Task: estimate the DFT-HSE06 result for the Fe_Hf defect in monoclinic HfO2 (total magnetization (μB): 5 for q = +1, 4 for q = 0) (remark: the spin is unsure; the host also self-traps holes; from an extrapolated curve; such barriers missed their lab check, and real ones can be far lower).
Answer: classical hole capture barrier at charge 0 from the configuration coordinate diagram 0.05 eV and Marcus barrier for hole capture in charge state 0 0.06 eV

Q: What does DD-r²SCAN give for a nearest-neighbor Ge_Si–Vac_N pair in β-Si3N4 (3-fold Si-coordinated N site, mean distance 1.74 Å, total magnetic moment 1 μB for q = -2 and 0 μB for q = -3, metastable configuration for q = -3) (remark: such barriers missed their lab check, and real ones can be far lower)?
A: The classical electron-capture energy barrier from the crossing of the configuration-coordinate curves, initial charge -2 is 0.05 eV and the non-radiative electron-capture barrier by Marcus theory, starting from charge state -2 is 0.03 eV.

Task: estimate the DD-r²SCAN result for the Mn_Zn defect in wurtzite ZnO (space group P6_3mc, No. 186) (total magnetization (μB): 3 for q = +2, 4 for q = +1) (remark: the carrier changes its orbital on the way; from an extrapolated curve; such barriers missed their lab check, and real ones can be far lower).
Answer: classical electron-capture energy barrier from the crossing of the configuration-coordinate curves, initial charge +2 0.58 eV, non-radiative electron-capture barrier by Marcus theory, starting from charge state +2 0.71 eV and Marcus barrier for hole capture in charge state +1 0.12 eV

Q: What does DD-r²SCAN give for a nearest-neighbor Cl_C–Vac_C pair in 4H-SiC (both defect sites at hexagonal (h) C positions, net magnetization 0 μB in charge state +1 and 1 μB in charge state 0) (remark: the carrier changes its orbital on the way; from an extrapolated curve; such barriers missed their lab check, and real ones can be far lower)?
A: The classical electron-capture energy barrier from the crossing of the configuration-coordinate curves, initial charge +1 is 0.03 eV.

Q: What does DD-r²SCAN give for a nearest-neighbor Vac_O–H_i pair in c-In2O3 (total magnetization (μB): 0 for q = +3, 1 for q = +2) (remark: one charge is never the lowest (negative U); the pair isn't bound at some charges; from an extrapolated curve; such barriers missed their lab check, and real ones can be far lower)?
A: The classical electron-capture energy barrier from the crossing of the configuration-coordinate curves, initial charge +3 is 0.03 eV and the non-radiative electron-capture barrier by Marcus theory, starting from charge state +3 is 0.01 eV.

Task: estimate the DFT-r2SCAN result for Mn on Ga's site in wurtzite GaN (space group P63mc) (net spin 2 μB at charge +2 and 3 μB at charge +1) (remark: from an extrapolated curve; such barriers missed their lab check, and real ones can be far lower).
Answer: classical electron-capture energy barrier from the crossing of the configuration-coordinate curves, initial charge +2 0.68 eV

Task: estimate the DFT-r2SCAN result for Ga on Si's site next to interstitial H in alpha-quartz SiO2 (space group P3221) (net spin 1 μB at charge -1 and 0 μB at charge -2, in a metastable form at charge -2) (remark: it has rearranged away from the named sites; one charge is never the lowest (negative U); the pair isn't bound at some charges; such barriers missed their lab check, and real ones can be far lower).
Answer: classical electron-capture energy barrier from the crossing of the configuration-coordinate curves, initial charge -1 0.32 eV, non-radiative electron-capture barrier by Marcus theory, starting from charge state -1 0.17 eV and Marcus barrier for hole capture in charge state -2 1.76 eV

Task: estimate the DFT-HSE06 result for the Rh_i defect in Si-I (total magnetization (μB): 2 for q = +1, 1 for q = 0) (remark: from an extrapolated curve; such barriers missed their lab check, and real ones can be far lower).
Answer: classical hole capture barrier at charge 0 from the configuration coordinate diagram 0.03 eV